DFT results

unsupported 6-cation-layer Hf0.5Zr0.5O2 (001) slab cleaved from the tetragonal P42/nmc phase, indexed using lattice parameters 3.6, 3.6 and 5.2 Å, alternating planes of hafnium and zirconium, uptake of 1 HCl per 26 Å² cell on each face
functional: r2SCAN+rVV10
remark: not checked against measurements; the film left that phase as it relaxed, and what it became depends on the search
mean metal–ligand bond distance ⟨d⟩ in metal layer 1 numbered from the surface and averaged over the two faces: 2.100 Å
mean metal–ligand bond distance ⟨d⟩ in metal layer 2 numbered from the surface and averaged over the two faces: 2.115 Å
mean metal–ligand bond distance ⟨d⟩ in metal layer 3 numbered from the surface and averaged over the two faces: 2.116 Å

gas-phase bond fission C2F2 → 2 CF, parent molecule: difluoroacetylene
functional: r2SCAN-D4//ωB97X-D3(BJ)
remark: not checked against measurements
D_0: 4.89 eV